Simulation summary

formula & space group & method & result \\
\hline
CuNaS & P$\bar{6}$m2, #187 & PET-OMat-S (machine-learned potential) & volume 18.4 Å3/atom \\
RhV$_5$Si$_2$ & P$\bar{4}$m2, #115 & HISS & electronic density of states near the Fermi level (within about 0.2 eV) 0.483 states/eV per atom \\